DFT results

α-cristobalite SiO2(101) with a single-silanol density of 4.9 nm⁻², band of the Zr-N stretch of N bonded to two C and Zr (mixed with the rock of CH3 bonded to N; the higher in wavenumber of 2 such; one mode per cell) at the reacting site after the step O-SiMe3* + ZrCp(NMe2)3 → O-Zr(C5H5)(NMe2)2* + SiMe3(NMe2) (earlier: SiMe3(NMe2) binds at O-H and loses NMe2 as HNMe2), lateral cell size 1.6 nm²
functional: rev-vdW-DF2
remark: not checked against measurements; the product may have lower forms
infrared band strength per cell for out-of-plane polarisation: 0.4 km/mol

Si(100)-(2×1), with one H on each dimer atom, band of the wag of H bonded to Ru and Si (one mode per cell) at the reacting site after the step Si-H* + Ru(EtCp)(dmpd) → Si-Ru(EtCp)* + Hdmpd (dmpd = 2,4-dimethylpentadienyl), 1.2 nm² cell
functional: rev-vdW-DF2
remark: not checked against measurements; the product may have lower forms
infrared band strength per cell for out-of-plane polarisation: 1.8 km/mol